First-principles data

With derived from AMSET without the carriers' screening of phonons (r2SCAN's bands fitted to HSE06's, with spin-orbit coupling), and from the phonons' Boltzmann equation (r2SCAN+U), we obtain for triclinic Cu<sub>2</sub>Cd<sub>3</sub>(PO<sub>4</sub>)<sub>4</sub> (P1, #1) a peak figure of merit with electrons at 900 K for the lattice scaled from 300 K of 0.0226. Calculations on tetragonal ordered BeSn<sub>0.5</sub>Si<sub>0.5</sub>Sb<sub>2</sub> (I-4, #82) with derived from AMSET without the carriers' screening of phonons (r2SCAN's bands fitted to HSE06's, with spin-orbit coupling), and from the phonons' Boltzmann equation (r2SCAN) yield a peak figure of merit with electrons at 900 K for the lattice scaled from 300 K of 0.387. Calculations on stishovite (SiO<sub>2</sub>) (P4<sub>2</sub>/mnm, #136) with derived from AMSET without the carriers' screening of phonons (r2SCAN's bands fitted to HSE06's, with spin-orbit coupling), and from the phonons' Boltzmann equation (r2SCAN) yield a peak figure of merit with electrons at 900 K for the lattice scaled from 300 K of 0.0069. With derived from AMSET without the carriers' screening of phonons (r2SCAN's bands fitted to HSE06's, with spin-orbit coupling), and from the phonons' Boltzmann equation (r2SCAN+rVV10), we obtain for Bi4In2S9 (P-3c1) a peak figure of merit with electrons at 900 K for the lattice scaled from 300 K of 0.346. With derived from AMSET without the carriers' screening of phonons (r2SCAN's bands fitted to HSE06's, with spin-orbit coupling), and from the phonons' Boltzmann equation (r2SCAN+rVV10), we obtain for Tl2HgSnTe4 (I-42m) a peak figure of merit with electrons at 900 K for the lattice scaled from 300 K of 2.278. With derived from AMSET without the carriers' screening of phonons (r2SCAN's bands fitted to HSE06's, with spin-orbit coupling), and from the phonons' Boltzmann equation (r2SCAN+rVV10), we obtain for monoclinic YSb<sub>3</sub>Te<sub>6</sub> (P2<sub>1</sub>/m, #11) a peak figure of merit with electrons at 900 K for the lattice scaled from 300 K of 1.024. Calculations on B3 ZnO with derived from AMSET without the carriers' screening of phonons (r2SCAN's bands fitted to HSE06's, with spin-orbit coupling), and from the phonons' Boltzmann equation (r2SCAN) yield a peak figure of merit with electrons at 900 K for the lattice scaled from 300 K of 0.022. Calculations on monoclinic CaGa<sub>4</sub>O<sub>7</sub> (C2/c, #15) with derived from AMSET without the carriers' screening of phonons (r2SCAN's bands fitted to HSE06's, with spin-orbit coupling), and from the phonons' Boltzmann equation (r2SCAN) yield a peak figure of merit with electrons at 900 K for the lattice scaled from 300 K of 0.0671. Calculations on CaBi4O9 (P2/c) with derived from AMSET without the carriers' screening of phonons (r2SCAN's bands fitted to HSE06's, with spin-orbit coupling), and from the phonons' Boltzmann equation (r2SCAN) yield a peak figure of merit with electrons at 900 K for the lattice scaled from 300 K of 0.198. Calculations on orthorhombic ordered Mg<sub>0.75</sub>Zn<sub>0.25</sub>S (Pmn2<sub>1</sub>, #31) (temperature: 300) with derived from AMSET without the carriers' screening of phonons (r2SCAN's bands fitted to HSE06's, with spin-orbit coupling), and from the phonons' Boltzmann equation (r2SCAN+rVV10) yield a peak figure of merit with electrons at 900 K for the lattice scaled from 300 K of 0.073. Calculations on rhombohedral In<sub>6</sub>MoO<sub>12</sub> (R-3, #148) with derived from AMSET without the carriers' screening of phonons (r2SCAN's bands fitted to HSE06's, with spin-orbit coupling), and from the phonons' Boltzmann equation (r2SCAN) yield a peak figure of merit with electrons at 900 K for the lattice scaled from 300 K of 0.071. Calculations on cubic ordered Mg<sub>0.75</sub>Hg<sub>0.25</sub>Te (P-43m, #215) with derived from AMSET without the carriers' screening of phonons (r2SCAN's bands fitted to HSE06's, with spin-orbit coupling), and from the phonons' Boltzmann equation (r2SCAN+rVV10) yield a peak figure of merit with electrons at 900 K for the lattice scaled from 300 K of 0.67. With derived from AMSET without the carriers' screening of phonons (r2SCAN's bands fitted to HSE06's, with spin-orbit coupling), and from the phonons' Boltzmann equation (r2SCAN+rVV10), we obtain for tetragonal CuBe<sub>2</sub>GaTe<sub>4</sub> (I-42m, #121) a peak figure of merit with electrons at 900 K for the lattice scaled from 300 K of 0.168. Calculations on chalcopyrite MgSiAs2 (I-42d) with derived from AMSET without the carriers' screening of phonons (r2SCAN's bands fitted to HSE06's, with spin-orbit coupling), and from the phonons' Boltzmann equation (r2SCAN) yield a peak figure of merit with electrons at 900 K for the lattice scaled from 300 K of 0.303. Calculations on rhombohedral ZnGaPS (R3m, #160) with derived from AMSET without the carriers' screening of phonons (r2SCAN's bands fitted to HSE06's, with spin-orbit coupling), and from the phonons' Boltzmann equation (r2SCAN+rVV10) yield a peak figure of merit with electrons at 900 K for the lattice scaled from 300 K of 0.274. With derived from AMSET without the carriers' screening of phonons (r2SCAN's bands fitted to HSE06's, with spin-orbit coupling), and from the phonons' Boltzmann equation (r2SCAN), we obtain for monoclinic Ga<sub>2</sub>S<sub>3</sub> a peak figure of merit with electrons at 900 K for the lattice scaled from 300 K of 0.116. Calculations on rhombohedral Ba<sub>3</sub>Mo<sub>2</sub>O<sub>9</sub> (R-3c, #167) with derived from AMSET without the carriers' screening of phonons (r2SCAN's bands fitted to HSE06's, with spin-orbit coupling), and from the phonons' Boltzmann equation (r2SCAN) yield a peak figure of merit with electrons at 900 K for the lattice scaled from 300 K of 0.070. Calculations on monoclinic ZrO<sub>2</sub> with derived from AMSET without the carriers' screening of phonons (r2SCAN's bands fitted to HSE06's, with spin-orbit coupling), and from the phonons' Boltzmann equation (r2SCAN) yield a peak figure of merit with electrons at 900 K for the lattice scaled from 300 K of 0.098. Calculations on RbMg4P3 (R-3m) with derived from AMSET without the carriers' screening of phonons (r2SCAN's bands fitted to HSE06's, with spin-orbit coupling), and from the phonons' Boltzmann equation (r2SCAN+rVV10) yield a peak figure of merit with electrons at 900 K for the lattice scaled from 300 K of 0.72. Calculations on orthorhombic Cd<sub>2</sub>ZnSe<sub>3</sub> (Imm2, #44) with derived from AMSET without the carriers' screening of phonons (r2SCAN's bands fitted to HSE06's, with spin-orbit coupling), and from the phonons' Boltzmann equation (r2SCAN+rVV10) yield a peak figure of merit with electrons at 900 K for the lattice scaled from 300 K of 0.286. With derived from AMSET without the carriers' screening of phonons (r2SCAN's bands fitted to HSE06's, with spin-orbit coupling), and from the phonons' Boltzmann equation (r2SCAN), we obtain for orthorhombic Ba<sub>2</sub>WO<sub>5</sub> (Pnma, #62) a peak figure of merit with electrons at 900 K for the lattice scaled from 300 K of 0.199. With derived from AMSET without the carriers' screening of phonons (r2SCAN's bands fitted to HSE06's, with spin-orbit coupling), and from the phonons' Boltzmann equation (r2SCAN), we obtain for rhombohedral Mg<sub>2</sub>GaSbO<sub>6</sub> (R3, #146) a peak figure of merit with electrons at 900 K for the lattice scaled from 300 K of 0.0485. With derived from AMSET without the carriers' screening of phonons (r2SCAN's bands fitted to HSE06's, with spin-orbit coupling), and from the phonons' Boltzmann equation (r2SCAN+rVV10), we obtain for Ba2ZnSe3 (Pnma) a peak figure of merit with electrons at 900 K for the lattice scaled from 300 K of 0.55. Calculations on Mg2GeO4 (Fd-3m) with derived from AMSET without the carriers' screening of phonons (r2SCAN's bands fitted to HSE06's, with spin-orbit coupling), and from the phonons' Boltzmann equation (r2SCAN) yield a peak figure of merit with electrons at 900 K for the lattice scaled from 300 K of 0.0186.